Relaxed structures from a DFT study of Nb on Si's site at the perfect screw dislocation in Si (Fd-3m)

They can include metastable forms and reference structures, such as a clean host or a free molecule. Learned potentials proposed many of the starting structures, and made any amorphous part.

The defect in the dipole's cell (NbSi575, net moment 1 μB), relaxed in r2SCAN:
576
Lattice="20.3435 -18.8596 1.9249 19.8426 18.8596 -1.9245 0 0 15.3992" pbc="T T T"
Si 28.891 9.817 -0.939
Si 13.284 8.965 -0.689
Si 26.657 9.076 -0.718
Si 13.281 6.61 -0.622
Si 15.503 9.774 -0.551
Si 24.412 13.012 -0.57
Si 17.767 5.876 -0.453
Si 24.441 5.926 -0.509
Si 19.974 9.04 -0.487
Si 22.195 9.846 -0.525
Si 15.5 12.133 -0.528
Si 22.188 12.205 -0.482
Si 24.462 3.571 -0.356
Si 19.985 6.683 -0.437
Si 17.718 12.936 -0.45
Si 22.247 2.763 -0.279
Si 17.798 3.522 -0.309
Si 17.695 15.292 -0.329
Si 19.908 16.106 -0.301
Si 19.845 18.458 -0.064
Si 15.739 0.364 -0.021
Si 39.05 0.387 -0.008
Si 13.573 -0.452 0.053
Si 26.665 -0.39 0.056
Si 5.595 0.442 0.076
Si 31.995 2.831 0.088
Si 34.357 3.475 0.265
Si 24.642 -3.514 0.407
Si 13.506 -2.811 0.362
Si 28.793 0.471 0.374
Si 5.485 2.786 0.353
Si 11.32 -3.7 0.646
Si 26.863 -2.714 0.555
Si 7.718 3.508 0.606
Si 11.307 -6.018 0.722
Si 7.711 5.883 0.702
Si 29.141 -6.671 0.84
Si 29.988 6.743 0.937
Si 9.055 -6.683 1.048
Si 9.925 9.016 0.971
Si 30.005 9.083 0.965
Si 9.926 6.652 1.051
Si 31.355 -5.897 1.179
Si 27.751 6.01 1.21
Si 12.161 9.762 1.19
Si 31.341 -3.52 1.265
Si 25.545 9.853 1.254
Si 25.544 12.217 1.307
Si 6.764 -2.662 1.378
Si 12.209 2.678 1.353
Si 27.649 3.69 1.351
Si 14.412 5.844 1.35
Si 16.635 6.644 1.446
Si 23.325 6.708 1.427
Si 16.627 9 1.389
Si 23.318 9.066 1.385
Si 18.847 9.807 1.436
Si 14.371 12.932 1.373
Si 4.544 -3.485 1.497
Si 33.558 -2.753 1.485
Si 14.431 3.486 1.499
Si 21.106 5.903 1.497
Si 18.837 12.163 1.469
Si 21.056 12.968 1.464
Si 10.289 -0.548 1.604
Si 25.502 2.783 1.606
Si 21.135 3.547 1.636
Si 21.028 15.323 1.594
Si 33.426 -0.389 1.724
Si 18.922 2.736 1.651
Si 23.327 -0.392 1.942
Si 2.193 0.416 1.896
Si 12.408 0.354 1.887
Si 18.993 0.385 1.917
Si 25.49 0.421 1.881
Si 35.666 0.376 1.867
Si 16.785 -0.431 1.962
Si 6.678 -0.337 2.023
Si 19.149 -16.121 2.161
Si 21.362 -15.307 2.191
Si 21.275 -3.546 2.217
Si 16.834 -2.784 2.191
Si 35.551 2.724 2.156
Si 21.344 -12.953 2.325
Si 19.085 -6.704 2.34
Si 14.621 -3.587 2.293
Si 23.485 -2.733 2.267
Si 4.358 3.573 2.278
Si 14.644 -13.032 2.446
Si 16.869 -12.223 2.359
Si 23.562 -12.15 2.404
Si 16.869 -9.865 2.419
Si 23.563 -9.793 2.439
Si 19.091 -9.061 2.378
Si 14.633 -5.941 2.422
Si 21.303 -5.9 2.352
Si 31.116 3.492 2.426
Si 25.787 -6.633 2.518
Si 10.155 -2.771 2.514
Si 12.411 -9.084 2.628
Si 25.783 -8.987 2.579
Si 12.417 -6.737 2.634
Si 28.036 -3.503 2.595
Si 28.025 -5.869 2.707
Si 8.818 2.869 2.653
Si 31.135 5.845 2.732
Si 8.712 0.563 2.929
Si 28.786 0.551 2.865
Si 28.879 9.86 2.937
Si 7.934 -5.864 3.043
Si 11.061 5.849 3.045
Si 32.505 -6.745 3.1
Si 28.902 2.868 3.122
Si 7.946 -3.495 3.155
Si 30.244 -2.773 3.221
Si 11.067 3.483 3.185
Si 13.286 6.635 3.234
Si 26.651 6.728 3.188
Si 13.278 8.997 3.165
Si 26.655 9.086 3.166
Si 15.504 9.784 3.292
Si 22.192 9.839 3.324
Si 15.494 12.142 3.308
Si 24.408 13 3.27
Si 34.694 -3.562 3.404
Si 17.76 5.869 3.396
Si 24.432 5.936 3.358
Si 19.98 6.677 3.411
Si 19.971 9.034 3.361
Si 22.186 12.197 3.365
Si 17.714 12.945 3.397
Si 36.912 -2.773 3.526
Si 3.395 -2.718 3.478
Si 15.572 2.699 3.483
Si 17.789 3.513 3.54
Si 24.422 3.582 3.519
Si 17.689 15.302 3.515
Si 19.902 16.11 3.548
Si 22.225 2.765 3.599
Si 36.857 -0.417 3.74
Si 3.242 -0.377 3.809
Si 26.756 -0.351 3.753
Si 15.611 0.357 3.837
Si 32.485 0.371 3.807
Si 39.068 0.389 3.808
Si 19.829 18.461 3.802
Si 13.385 -0.457 3.935
Si 20.099 -0.406 3.874
Si 5.408 0.436 3.893
Si 22.287 0.413 3.855
Si 22.49 -16.094 4.088
Si 17.961 -15.344 4.084
Si 17.95 -3.572 4.132
Si 20.161 -2.758 4.113
Si 30.383 -0.558 4.149
Si 13.492 -2.801 4.212
Si 5.476 2.795 4.2
Si 34.492 3.487 4.193
Si 17.993 -12.991 4.26
Si 24.686 -12.933 4.33
Si 20.217 -12.185 4.257
Si 20.214 -9.827 4.304
Si 22.438 -9.023 4.349
Si 15.753 -6.729 4.333
Si 22.434 -6.664 4.302
Si 17.971 -5.927 4.259
Si 24.632 -3.496 4.254
Si 32.264 2.698 4.285
Si 13.523 -12.245 4.424
Si 15.752 -9.086 4.361
Si 24.656 -5.857 4.4
Si 26.851 -2.678 4.376
Si 26.909 -12.153 4.505
Si 13.533 -9.892 4.501
Si 26.909 -9.798 4.52
Si 11.26 -3.522 4.462
Si 7.66 3.684 4.491
Si 11.265 -5.896 4.561
Si 7.67 6.003 4.568
Si 29.146 -6.69 4.695
Si 30.015 6.658 4.721
Si 29.139 -9.047 4.767
Si 9.93 9.022 4.823
Si 30.017 9.021 4.783
Si 9.044 -6.644 4.923
Si 9.923 6.665 4.896
Si 31.398 -6.025 5.014
Si 31.409 -3.706 5.083
Si 27.801 5.889 5.058
Si 12.159 9.773 5.067
Si 25.526 9.88 5.108
Si 6.773 -2.696 5.2
Si 12.221 2.65 5.233
Si 27.809 3.514 5.166
Si 14.413 5.833 5.199
Si 16.626 9.004 5.236
Si 23.31 9.071 5.241
Si 25.528 12.233 5.164
Si 14.384 12.904 5.234
Si 4.55 -3.502 5.335
Si 33.593 -2.808 5.349
Si 16.635 6.643 5.297
Si 23.313 6.714 5.284
Si 18.849 9.807 5.284
Si 18.84 12.166 5.315
Si 21.061 12.973 5.312
Si 25.581 2.786 5.423
Si 14.443 3.47 5.356
Si 21.097 5.908 5.351
Si 21.035 15.331 5.439
Si 8.693 0.531 5.451
Si 18.908 2.737 5.507
Si 21.116 3.553 5.5
Si 33.662 -0.447 5.633
Si 6.572 -0.371 5.728
Si 18.97 0.384 5.746
Si 25.682 0.439 5.693
Si 35.827 0.361 5.734
Si 16.781 -0.435 5.768
Si 23.46 -0.377 5.783
Si 2.194 0.415 5.789
Si 12.306 0.325 5.882
Si 19.124 -16.12 5.975
Si 21.349 -15.315 6.02
Si 16.825 -2.785 6.032
Si 35.661 2.702 6.048
Si 14.615 -3.594 6.138
Si 21.288 -3.533 6.071
Si 23.503 -2.72 6.125
Si 4.353 3.572 6.125
Si 21.346 -12.96 6.169
Si 16.874 -12.214 6.213
Si 19.095 -9.053 6.23
Si 19.091 -6.696 6.193
Si 21.31 -5.89 6.204
Si 14.652 -13.017 6.307
Si 23.567 -12.159 6.252
Si 16.874 -9.857 6.271
Si 23.562 -9.802 6.287
Si 14.631 -5.949 6.262
Si 12.405 -9.088 6.447
Si 25.789 -9.021 6.422
Si 12.407 -6.731 6.436
Si 25.784 -6.658 6.361
Si 28.007 -3.509 6.413
Si 8.824 2.754 6.359
Si 31.124 3.478 6.385
Si 28.009 -5.875 6.549
Si 10.164 -2.88 6.509
Si 31.139 5.845 6.575
Si 30.366 -0.587 6.661
Si 10.27 -0.575 6.783
Si 28.894 9.815 6.765
Si 7.914 -5.85 6.912
Si 30.257 -2.894 6.929
Si 11.043 5.845 6.888
Si 32.503 -6.733 6.999
Si 7.914 -3.488 7.042
Si 11.032 3.477 7.007
Si 26.656 6.729 6.981
Si 13.284 8.964 7.01
Si 26.658 9.078 6.983
Si 28.933 2.765 7.102
Si 13.281 6.609 7.078
Si 15.504 9.773 7.147
Si 24.407 13.016 7.132
Si 24.444 5.928 7.195
Si 19.972 9.042 7.216
Si 22.194 9.847 7.181
Si 15.502 12.13 7.17
Si 22.185 12.206 7.22
Si 17.72 12.933 7.25
Si 34.716 -3.607 7.263
Si 3.411 -2.718 7.319
Si 15.59 2.707 7.348
Si 24.471 3.574 7.349
Si 17.767 5.878 7.25
Si 19.985 6.685 7.268
Si 36.922 -2.787 7.389
Si 22.256 2.767 7.435
Si 17.802 3.524 7.404
Si 17.699 15.288 7.371
Si 19.91 16.104 7.398
Si 32.412 0.306 7.52
Si 36.883 -0.438 7.643
Si 19.85 18.456 7.637
Si 3.368 -0.374 7.667
Si 20.085 -0.403 7.7
Si 26.674 -0.372 7.73
Si 15.739 0.365 7.682
Si 22.292 0.413 7.658
Si 39.07 0.384 7.683
Si 13.573 -0.452 7.755
Si 5.595 0.44 7.775
Si 22.482 -16.091 7.931
Si 18.03 -15.34 7.95
Si 17.944 -3.565 7.978
Si 20.156 -2.754 7.959
Si 28.795 0.538 7.996
Si 5.482 2.785 8.047
Si 34.536 3.468 8.045
Si 18.009 -12.986 8.108
Si 20.227 -12.181 8.102
Si 17.965 -5.921 8.108
Si 24.646 -3.507 8.104
Si 13.506 -2.811 8.063
Si 32.323 2.629 8.146
Si 24.687 -12.932 8.188
Si 20.221 -9.825 8.152
Si 15.751 -9.082 8.212
Si 22.442 -9.022 8.197
Si 15.746 -6.725 8.184
Si 22.437 -6.665 8.151
Si 24.66 -5.866 8.246
Si 26.868 -2.7 8.247
Si 13.525 -12.231 8.279
Si 13.523 -9.867 8.348
Si 11.32 -3.7 8.347
Si 7.715 3.507 8.303
Si 26.903 -12.133 8.402
Si 26.906 -9.783 8.396
Si 11.307 -6.02 8.423
Si 7.709 5.882 8.401
Si 29.143 -6.678 8.539
Si 29.143 -9.041 8.618
Si 30.028 6.661 8.58
Si 30.031 9.023 8.64
Si 9.924 9.013 8.672
Si 9.056 -6.685 8.756
Si 9.925 6.65 8.751
Si 31.359 -5.912 8.879
Si 27.774 6.013 8.892
Si 12.16 9.757 8.891
Si 31.355 -3.541 8.968
Si 27.791 3.697 8.985
Si 25.546 9.858 8.952
Si 25.543 12.221 9.007
Si 6.761 -2.662 9.083
Si 12.206 2.678 9.054
Si 14.411 5.845 9.052
Si 16.633 6.647 9.148
Si 23.333 6.705 9.132
Si 16.624 9.004 9.092
Si 23.322 9.064 9.089
Si 18.845 9.808 9.138
Si 14.379 12.909 9.085
Si 4.54 -3.481 9.199
Si 33.597 -2.843 9.187
Si 14.427 3.487 9.201
Si 21.113 5.904 9.201
Si 18.835 12.164 9.173
Si 21.053 12.97 9.167
Si 10.286 -0.548 9.305
Si 25.606 2.795 9.28
Si 21.024 15.324 9.299
Si 33.515 -0.513 9.432
Si 18.941 2.738 9.363
Si 21.162 3.548 9.355
Si 23.347 -0.381 9.637
Si 35.722 0.347 9.57
Si 2.197 0.416 9.595
Si 12.406 0.354 9.588
Si 18.997 0.386 9.621
Si 25.515 0.434 9.569
Si 16.789 -0.43 9.665
Si 6.674 -0.337 9.726
Si 19.175 -16.123 9.834
Si 21.379 -15.305 9.875
Si 21.282 -3.54 9.916
Si 16.835 -2.783 9.892
Si 35.715 2.697 9.887
Si 21.346 -12.951 10.021
Si 19.089 -6.701 10.039
Si 14.622 -3.588 9.993
Si 23.493 -2.725 9.965
Si 4.359 3.573 9.976
Si 14.662 -13.029 10.148
Si 16.884 -12.221 10.061
Si 23.565 -12.149 10.101
Si 16.875 -9.863 10.119
Si 23.564 -9.792 10.138
Si 19.097 -9.057 10.078
Si 14.633 -5.943 10.121
Si 21.308 -5.894 10.052
Si 25.789 -6.632 10.216
Si 10.154 -2.771 10.213
Si 12.418 -9.09 10.324
Si 25.784 -8.987 10.277
Si 12.419 -6.741 10.333
Si 28.043 -3.503 10.285
Si 31.24 3.453 10.258
Si 28.027 -5.87 10.403
Si 8.812 2.868 10.353
Si 31.18 5.824 10.425
Si 28.818 0.558 10.52
Si 8.709 0.563 10.63
Si 28.906 9.815 10.625
Si 7.937 -5.87 10.748
Si 11.059 5.849 10.745
Si 32.507 -6.753 10.805
Si 28.971 2.861 10.818
Si 7.947 -3.498 10.859
Si 30.251 -2.779 10.911
Si 11.061 3.483 10.885
Si 13.284 6.634 10.935
Si 26.666 6.737 10.866
Si 13.276 8.996 10.868
Si 26.666 9.089 10.857
Si 15.502 9.781 11
Si 22.192 9.839 11.024
Si 15.494 12.138 11.025
Si 24.407 13.001 10.97
Si 34.711 -3.596 11.129
Si 17.76 5.87 11.096
Si 24.456 5.93 11.058
Si 19.98 6.678 11.11
Si 19.971 9.034 11.062
Si 22.186 12.197 11.066
Si 17.713 12.941 11.104
Si 36.922 -2.788 11.235
Si 3.391 -2.716 11.18
Si 15.57 2.698 11.182
Si 17.788 3.513 11.239
Si 24.534 3.575 11.227
Si 17.688 15.298 11.229
Si 22.299 2.77 11.308
Si 19.9 16.109 11.256
Si 26.785 -0.344 11.436
Si 3.239 -0.376 11.513
Si 36.876 -0.435 11.46
Si 32.548 0.264 11.45
Si 15.61 0.356 11.537
Si 39.082 0.382 11.516
Si 19.827 18.459 11.516
Si 13.383 -0.458 11.635
Si 20.115 -0.399 11.574
Si 5.404 0.438 11.596
Si 22.31 0.417 11.555
Si 22.493 -16.094 11.784
Si 18.07 -15.344 11.792
Si 17.956 -3.568 11.831
Si 20.169 -2.753 11.812
Si 30.4 -0.557 11.816
Si 24.641 -3.488 11.949
Si 13.492 -2.803 11.911
Si 5.47 2.796 11.904
Si 34.618 3.475 11.86
Si 18.01 -12.989 11.963
Si 24.685 -12.933 12.03
Si 20.228 -12.179 11.958
Si 20.222 -9.822 12.004
Si 22.444 -9.018 12.049
Si 15.757 -6.726 12.033
Si 22.439 -6.659 12.001
Si 17.975 -5.923 11.958
Si 32.492 2.537 11.992
Si 13.553 -12.243 12.128
Si 15.761 -9.083 12.062
Si 24.662 -5.852 12.098
Si 26.863 -2.673 12.067
Si 26.908 -12.153 12.204
Si 13.544 -9.889 12.2
Si 26.909 -9.798 12.219
Si 11.259 -3.524 12.16
Si 7.656 3.685 12.192
Si 11.267 -5.898 12.257
Si 7.669 6.003 12.268
Si 29.144 -6.689 12.394
Si 29.138 -9.047 12.467
Si 30.067 6.611 12.46
Si 9.928 9.024 12.523
Si 30.038 8.998 12.493
Si 9.057 -6.674 12.616
Si 9.921 6.666 12.597
Si 31.397 -6.025 12.714
Si 27.813 5.925 12.745
Si 31.406 -3.706 12.785
Si 12.157 9.777 12.769
Si 25.532 9.876 12.802
Si 6.772 -2.695 12.899
Si 12.217 2.649 12.93
Si 27.918 3.567 12.882
Si 14.411 5.832 12.898
Si 16.626 9.001 12.94
Si 23.314 9.068 12.936
Si 25.531 12.229 12.86
Si 14.377 12.917 12.946
Si 4.549 -3.501 13.036
Si 21.102 5.907 13.046
Si 16.633 6.641 12.997
Si 23.32 6.71 12.977
Si 18.848 9.806 12.985
Si 18.841 12.164 13.018
Si 21.061 12.973 13.013
Si 33.592 -2.817 13.058
Si 14.438 3.469 13.052
Si 21.037 15.33 13.142
Si 8.691 0.532 13.151
Si 18.916 2.736 13.196
Si 25.679 2.769 13.177
Si 21.129 3.552 13.183
Si 33.651 -0.457 13.356
Si 6.571 -0.37 13.429
Si 18.974 0.384 13.442
Si 25.724 0.422 13.401
Si 35.817 0.363 13.435
Nb 30.59 3.649 13.42
Si 16.783 -0.434 13.465
Si 23.482 -0.369 13.483
Si 2.192 0.415 13.497
Si 12.304 0.324 13.581
Si 19.165 -16.127 13.701
Si 21.376 -15.317 13.733
Si 16.827 -2.785 13.73
Si 14.616 -3.594 13.837
Si 21.296 -3.528 13.77
Si 23.514 -2.716 13.824
Si 35.672 2.707 13.771
Si 4.354 3.573 13.834
Si 21.351 -12.961 13.872
Si 16.883 -12.215 13.917
Si 19.1 -9.051 13.93
Si 19.095 -6.694 13.893
Si 21.315 -5.886 13.904
Si 14.663 -13.03 14.011
Si 23.57 -12.157 13.953
Si 16.879 -9.857 13.972
Si 23.563 -9.801 13.988
Si 14.632 -5.949 13.961
Si 12.413 -9.085 14.144
Si 25.79 -9.019 14.121
Si 12.406 -6.728 14.134
Si 25.784 -6.657 14.061
Si 28.005 -3.505 14.112
Si 8.823 2.755 14.059
Si 28.007 -5.871 14.247
Si 10.165 -2.881 14.206
Si 30.351 -0.575 14.342
Si 31.145 5.889 14.437
Si 10.268 -0.576 14.482
Si 7.918 -5.859 14.6
Si 30.25 -2.88 14.62
Si 11.043 5.845 14.587
Si 32.499 -6.728 14.702
Si 7.916 -3.494 14.734
Si 11.032 3.478 14.707
Si 26.655 6.726 14.687
Si 34.699 -3.587 14.986
Si 3.412 -2.719 15.021
Si 15.587 2.706 15.04
Si 36.91 -2.779 15.096
Si 28.965 2.737 15.06
Si 32.349 0.43 15.157
Si 3.37 -0.375 15.371
Si 20.086 -0.404 15.396
Si 36.858 -0.428 15.354
Si 22.294 0.41 15.354
Si 22.485 -16.092 15.651
Si 18.041 -15.344 15.663
Si 17.945 -3.564 15.677
Si 20.157 -2.754 15.657
Si 18.011 -12.99 15.814
Si 20.228 -12.182 15.805
Si 17.967 -5.92 15.807
Si 24.688 -12.931 15.891
Si 20.22 -9.827 15.853
Si 15.755 -9.077 15.912
Si 22.441 -9.024 15.897
Si 15.747 -6.721 15.884
Si 22.435 -6.668 15.851
Si 24.657 -5.871 15.946
Si 13.524 -12.215 15.978
Si 13.526 -9.854 16.047
Si 26.903 -12.131 16.103
Si 26.907 -9.78 16.097
Si 29.142 -9.035 16.318
